DFT results

Formula  Space group  Functional  Result
MgTiCu2Ga2  P-3m1  PBEsol  elastic constant C$_{33}$ 129.7 GPa; elastic constant C$_{44}$ 40.48 GPa; directionally averaged bare plasma frequency 4.662 eV; in-plane Drude plasma frequency 4.551 eV; ħω_p,c 4.877 eV; ρ × λ (directional average) 13.83 10⁻¹⁶ Ω m²
SrAgCuGe$_{2}$  I-4m2, tetragonal  PBEsol  elastic constant C$_{33}$ 134.2 GPa; elastic constant C$_{44}$ 42.85 GPa; directionally averaged bare plasma frequency 5.686 eV; in-plane Drude plasma frequency 5.074 eV; ħω_p,c 6.747 eV; ρ × λ (directional average) 13.62 10⁻¹⁶ Ω m²
CaPdO3  R-3  PBEsol  elastic constant C$_{33}$ 180.8 GPa; elastic constant C$_{44}$ 64.26 GPa; Poisson's ratio (Hill) 0.346; longitudinal acoustic velocity (polycrystalline average) 6.313 km/s; S-wave velocity of the polycrystalline material 3.063 km/s; Debye temperature from elastic constants 442.6 K
Hf$_{6}$CO$_{2}$  P-31m, trigonal  PBEsol  elastic constant C$_{33}$ 311.5 GPa; elastic constant C$_{44}$ 76.08 GPa; Poisson's ratio (Hill) 0.300; longitudinal acoustic velocity (polycrystalline average) 4.666 km/s; S-wave velocity of the polycrystalline material 2.495 km/s; Debye temperature from elastic constants 334.6 K
BaZn$_{3}$Al  I4mm, tetragonal  PBEsol  elastic constant C$_{33}$ 63.89 GPa; elastic constant C$_{44}$ 28.05 GPa; directionally averaged bare plasma frequency 4.861 eV; in-plane Drude plasma frequency 4.870 eV; ħω_p,c 4.843 eV; ρ × λ (directional average) 13.15 10⁻¹⁶ Ω m²
Hf$_{3}$TiRh$_{2}$  P4mm, tetragonal  PBEsol  elastic constant C$_{33}$ 214.0 GPa; elastic constant C$_{44}$ 84.25 GPa; Poisson's ratio (Hill) 0.319; longitudinal acoustic velocity (polycrystalline average) 4.480 km/s; S-wave velocity of the polycrystalline material 2.312 km/s; Debye temperature from elastic constants 297.7 K
Nb$_{5}$C$_{2}$N$_{3}$  P-6m2, hexagonal  PBEsol  elastic constant C$_{33}$ 809.5 GPa; elastic constant C$_{44}$ 159.1 GPa; Poisson's ratio (Hill) 0.250; longitudinal acoustic velocity (polycrystalline average) 8.377 km/s; S-wave velocity of the polycrystalline material 4.838 km/s; Debye temperature from elastic constants 721.4 K
CdCo$_{3}$Ge$_{2}$  P6/mmm, hexagonal  PBEsol  elastic constant C$_{33}$ 259.4 GPa; elastic constant C$_{44}$ 84.66 GPa; largest local magnetic moment (spin contribution) 0.316 μB; Poisson's ratio (Hill) 0.284; longitudinal acoustic velocity (polycrystalline average) 5.595 km/s; S-wave velocity of the polycrystalline material 3.072 km/s
MoCuAl  P4/nmm, tetragonal  PBEsol  elastic constant C$_{33}$ 268.4 GPa; elastic constant C$_{44}$ 85.43 GPa; directionally averaged bare plasma frequency 3.544 eV; in-plane Drude plasma frequency 4.072 eV; ħω_p,c 2.125 eV; ρ × λ (directional average) 17.57 10⁻¹⁶ Ω m²
Ir$_{2}$ZnSi  P4/mmm, tetragonal  PBEsol  elastic constant C$_{33}$ 272.0 GPa; elastic constant C$_{44}$ 92.76 GPa; directionally averaged bare plasma frequency 5.917 eV; in-plane Drude plasma frequency 5.775 eV; ħω_p,c 6.189 eV; ρ × λ (directional average) 11.42 10⁻¹⁶ Ω m²
Hf$_{3}$ZrTi$_{2}$N$_{6}$  P-6m2, hexagonal  PBEsol  elastic constant C$_{33}$ 585.1 GPa; elastic constant C$_{44}$ 108.5 GPa; Poisson's ratio (Hill) 0.262; longitudinal acoustic velocity (polycrystalline average) 6.837 km/s; S-wave velocity of the polycrystalline material 3.882 km/s; Debye temperature from elastic constants 581.2 K
YNiGa$_{2}$Al$_{4}$  P4/mmm, tetragonal  PBEsol  elastic constant C$_{33}$ 153.5 GPa; elastic constant C$_{44}$ 70.64 GPa; Poisson's ratio (Hill) 0.244; longitudinal acoustic velocity (polycrystalline average) 6.132 km/s; S-wave velocity of the polycrystalline material 3.569 km/s; Debye temperature from elastic constants 458.7 K